r2SCAN+rVV10 predicts that a 2D sheet of monoclinic HgPH3 (P2_1/m) (1 layer) has a z_max − z_min of the atomic positions of 4.484 angstrom, a cell length a of 4.164 angstrom and a b-axis lattice constant of 7.296 angstrom.
r2SCAN predicts that a neutral missing Ga atom in a sheet of GaAlSe3 (30-atom cell) has a z_max − z_min of the atomic positions of 8.960 angstrom, an average outward relaxation of the first-neighbor shell around the defect of -0.047 angstrom and a greatest distance moved by any host atom of 2.171 angstrom.
rVV10 predicts that a 2D sheet of orthorhombic HBiSe2O6 (Cmc2_1) (2 layers) has a z_max − z_min of the atomic positions of 14.63 angstrom and a mean interlayer d-spacing of 8.780 angstrom.
HSE06 gives a neutral missing Sn atom (6-fold site) in a sheet of Sn2S3 (30-atom cell) a z_max − z_min of the atomic positions of 4.670 angstrom, an average outward relaxation of the first-neighbor shell around the defect of 0.210 angstrom and a greatest distance moved by any host atom of 1.601 angstrom.
HSE06 gives a neutral missing Se atom (site 3 of 3) in a sheet of ordered HfPtS1.5Se2.5 (36-atom cell) a z_max − z_min of the atomic positions of 3.358 angstrom, an average outward relaxation of the first-neighbor shell around the defect of 0.070 angstrom and a greatest distance moved by any host atom of 0.450 angstrom.
r2SCAN gives a Br dopant on a S site in a sheet of ordered MoS0.5SeTe0.5 (16.7% Br) a z_max − z_min of the atomic positions of 3.631 angstrom, an average bond length at the dopant site (3 nearest neighbors) of 2.637 angstrom and a relative change in area per atom of 1.308 %.
PBEsol gives a (111)-oriented film of AuGa2 (about 10 Å thick) (remark: doubtful) a z_max − z_min of the atomic positions of 8.550 angstrom.
HSE06 predicts that a neutral missing Mn atom in a sheet of MnSnS4 (36-atom cell) has a z_max − z_min of the atomic positions of 2.870 angstrom, an average outward relaxation of the first-neighbor shell around the defect of 0.150 angstrom and a greatest distance moved by any host atom of 0.289 angstrom.
HSE06 gives a neutral missing Ca atom in a sheet of Sr2CaI6 (45-atom cell) a z_max − z_min of the atomic positions of 4.783 angstrom, an average outward relaxation of the first-neighbor shell around the defect of -0.078 angstrom and a greatest distance moved by any host atom of 0.666 angstrom.
r2SCAN predicts that a neutral Se vacancy (site 3 of 3) in a sheet of Zr2Se3Te (24-atom cell) has a z_max − z_min of the atomic positions of 3.569 angstrom, an average outward relaxation of the first-neighbor shell around the defect of 0.394 angstrom and a greatest distance moved by any host atom of 0.409 angstrom.
PBEsol gives a neutral missing S atom (site 1 of 2) in a sheet of Sb2SSeTe (20-atom cell) a z_max − z_min of the atomic positions of 6.896 angstrom, an average outward relaxation of the first-neighbor shell around the defect of -0.129 angstrom and a greatest distance moved by any host atom of 0.215 angstrom.
PBEsol predicts that a (001)-oriented film of PbF3 (about 9 Å thick, with Br for the outermost F) (remark: doubtful) has a z_max − z_min of the atomic positions of 9.859 angstrom.
PBEsol gives a neutral missing Se atom (next to 2 Mo and 1 Pt) in a sheet of PtVMoSe6 (27-atom cell) a z_max − z_min of the atomic positions of 3.717 angstrom, an average outward relaxation of the first-neighbor shell around the defect of 0.121 angstrom and a greatest distance moved by any host atom of 0.237 angstrom.
HSE06 gives neutral antisite I on the vanadium sublattice in a sheet of MgVI4 (36-atom cell) a z_max − z_min of the atomic positions of 4.437 angstrom, an average outward relaxation of the first-neighbor shell around the defect of 0.395 angstrom and a greatest distance moved by any host atom of 0.815 angstrom.
r2SCAN predicts that a neutral missing Hf atom (site 2 of 2) in a sheet of ordered Hf0.75Ti0.25Se2 (36-atom cell) has a z_max − z_min of the atomic positions of 3.223 angstrom, an average outward relaxation of the first-neighbor shell around the defect of 0.063 angstrom and a greatest distance moved by any host atom of 0.174 angstrom.
r2SCAN gives a neutral Mn vacancy in a sheet of Mg2MnI6 (36-atom cell) a z_max − z_min of the atomic positions of 3.413 angstrom, an average outward relaxation of the first-neighbor shell around the defect of 0.106 angstrom and a greatest distance moved by any host atom of 0.126 angstrom.
r2SCAN gives a neutral missing Se atom in a sheet of Hf2TaSe6 (36-atom cell) a z_max − z_min of the atomic positions of 3.417 angstrom, an average outward relaxation of the first-neighbor shell around the defect of 0.426 angstrom and a greatest distance moved by any host atom of 0.494 angstrom.
HSE06+D3 predicts that a 2D sheet of trigonal YHBrI (P-3m1) (1 layer) has a z_max − z_min of the atomic positions of 4.002 angstrom and a cell length a of 3.903 angstrom.
r2SCAN predicts that neutral antisite Se on the Ga sublattice (next to 1 Ga, 1 S and 2 Se) in a sheet of ordered GaSe0.5S0.5 (32-atom cell) has a z_max − z_min of the atomic positions of 5.406 angstrom, an average outward relaxation of the first-neighbor shell around the defect of 0.220 angstrom and a greatest distance moved by any host atom of 0.620 angstrom.
PBEsol gives a (10-11)-oriented film of BaFe2H6 (about 9 Å thick (on the ordered crystal's own axes), with F for the outermost H) a z_max − z_min of the atomic positions of 8.499 angstrom and a nearest-neighbour distance from a substitution site to the rest of the slab of 1.919 angstrom.
HSE06+D3 gives a 2D sheet of trigonal Li2H6PtO6 (P-3) (1 layer) a z_max − z_min of the atomic positions of 3.628 angstrom and a cell length a of 5.294 angstrom.
r2SCAN gives a Sn dopant on a Ga site in a sheet of Ni3GaTe2 (25% Sn) a z_max − z_min of the atomic positions of 5.010 angstrom, an average bond length at the dopant site (3 nearest neighbors) of 2.403 angstrom and a relative change in area per atom of 1.954 %.
r2SCAN predicts that a neutral missing Se atom (site 2 of 3) in a sheet of ordered HfS0.5Se1.5 (36-atom cell) has a z_max − z_min of the atomic positions of 3.439 angstrom, an average outward relaxation of the first-neighbor shell around the defect of 0.381 angstrom and a greatest distance moved by any host atom of 0.408 angstrom.
r2SCAN predicts that neutral antisite Te on the Sb sublattice (next to 2 Se and 4 Te) in a sheet of Sb2SeTe2 (20-atom cell) has a z_max − z_min of the atomic positions of 7.575 angstrom, an average outward relaxation of the first-neighbor shell around the defect of 0.077 angstrom and a greatest distance moved by any host atom of 0.196 angstrom.